DFT (PBEsol) predicts that the neutral point defect V_Ni in NiNa2O2 [Cmc21, no. 36] (30-atom cell, from the pure elements) has a defect formation enthalpy ΔHf of 2.07 eV. WC gives the In2Mg7(10-11) surface [P-31m, no. 162] (8.1 Å film) a specific surface energy of 0.78 J m⁻². r2SCAN meta-GGA predicts that Ag2Pd [Pnma, no. 62] has a near-Fermi-level density of states (DOS, window half-width ≈ 0.4 eV) of 0.315 states/eV per atom. HSE12 predicts that the Ir2B3(10-10) surface [P63/mmc, no. 194] (8.0 Å film) has a near-Fermi-level density of states (DOS, window half-width ≈ 0.2 eV) of 0.143 states/eV per atom. r2SCAN+SOC predicts that Ga3In3As2Sb4 [Cm, no. 8] has a theoretical E_LUMO − E_HOMO of 0.027 eV. LC-ωPBE gives the point defect S_O (3-fold site) in M-type TaLuO4 [C2/c, no. 15] (1 in 16) a theoretical largest eigenvalue gap in the neighborhood of the Fermi level of 9.830 eV and a theoretical E_LUMO − E_HOMO of 9.830 eV. PBEsol+DMFT predicts that VPt7 [I4/mmm] has a largest local d moment surviving at long times in the paramagnet of 0.715 μ_B, a max. instantaneous d moment of 1.964 μ_B and a mass enhancement factor of 1.209. r2SCAN meta-GGA gives the point defect Cd_Cu in Cu2GeS3 [Imm2, no. 44] (1 in 10) a ΔE_sub of 0.04 eV.